DFT results

Compound; Symmetry; System; Method; Remark; Result
RbCs₂AsBr₆; Fm3̄m; +1.5% biaxial strain in the (001) plane; DFT-r2SCAN; -; volume per atom 41.3 Å³/atom
GeCl₂ (germanium(II) chloride); P3̄m1; -; rVV10; -; volume per atom 25.9 Å³/atom
ordered Mg₀.₃₇₅Hg₀.₆₂₅S₀.₈₇₅Se₀.₁₂₅; P3m1; -; PBE+D3; doubtful: it includes the strain energy of another functional's geometry; formation energy from the elements -0.66 eV per atom
orthorhombic strontium stannate; Pnma; +2% uniaxial strain along [010], other dimensions held; DFT-PBE; -; "hole effective mass mh* harmonically averaged over directions 2.108 m0; E_strain 3.573 meV atom⁻¹; uniaxial normal stress (compression negative) 4.334 GPa"